Crystal & Space group & Case & Theory & Density of states within about 0.2 eV of the Fermi level [states/eV per atom] \\
\hline
S$_4$SnTa & P2/m, monoclinic & - & PBE+D3(BJ) & 0.410 \\
ordered Si$_{2.5}$Ge$_{0.5}$C$_2$ & Cm, monoclinic & applied [100]–[010] shear of +4.5% & PBEsol & 0.113 \\